Crystal, Case, Method, Remark, Result
Al_In near the a-HfO2/a-In3GaZn2O8 interface, "3.3 Å deep in a-In3GaZn2O8, measured from interface 1", HSE06, one site in one model; shallow levels aren't counted; includes a wider rearrangement of the stack, "stable defect charge at E_F − E_V = 0, with E_V that of a-In3GaZn2O8 2 e; stable charge state with the Fermi level at the conduction band minimum of a-In3GaZn2O8 0.00 e"
beta-trisilicon tetranitride, "Sb_N center, charge -1, spin 1/2, on the N site with 3 Si at a mean 1.74 Å, about Cs symmetry, nucleus: Si with 3 N at 1.76 to 1.83 Å and 1 Sb at 2.36 Å, with the most spin", DD-PBE0 on HSE06 geometries, this charge is never the stable one, integrated spin magnetization in the atom's Voronoi volume 0.339 electrons
baddeleyite-type hafnium(IV) oxide, "Al_Hf center, charge +1, defect conc. 1E20 cm-3, w/o free-carrier scattering", r2SCAN + T-matrix and Boltzmann transport, this method missed its lab check on dopants that give free carriers; the host's anharmonic force constants fit less well than usual, average defect scattering rate of 1.5 THz phonons from mass contrast alone 0.73 ns⁻¹; average defect scattering rate of 2 THz phonons from mass contrast alone 2.2 ns⁻¹; average defect scattering rate of 3 THz phonons from mass contrast alone 13 ns⁻¹; average defect scattering rate of 4 THz phonons from mass contrast alone 37 ns⁻¹; average defect scattering rate of 6 THz phonons from mass contrast alone 51 ns⁻¹; average defect scattering rate of 8 THz phonons from mass contrast alone 19 ns⁻¹
low-density amorphous InGaZnO4 (5.53 g/cm³), "O atom (bonded to 1 In, 1 Ga and 1 Zn; 3.86 Å from the defect) at interstitial H (charge -1; as a hydroxyl; nearest metals Zn at 2.3 Å, Zn at 2.4 Å, Ga at 3.0 Å, In at 3.0 Å and Zn at 3.0 Å)", r2SCAN, "such values missed their lab check; a learned potential made the glass; metals trap two of the electrons, and in HSE06 such forms are almost never as stable as charge +1; includes a lasting rearrangement of the glass", ¹⁷O quadrupolar coupling constant C_Q 5.73 MHz; η_Q 0.60